Within r2SCAN+rVV10, B2SO6 (Ibam) is found to have a volume per atom of 9.5 A^3/atom.
LiBi2NbO6 (R3) was studied in DFT-r2SCAN, where its density equals 7.61 g/cm^3, its energy relative to competing phases equals 52 meV/atom and its E_coh equals 4.97 eV atom⁻¹.